Si(111), with one OH on each top Si atom, etch step (*Si)3Si(OH) + HBr(g) → (*Si)3SiBr + H2O(g) (HBr replacing OH), 1.15 nm² cell by HSE06-D3(BJ)//r2SCAN+rVV10 with a ωB97M-V cluster correction (remark: not checked against measurements; a proton is already shared or passed in the adsorbed state) -> energy change on adsorption of the intact reactant (negative if bound) -0.54 eV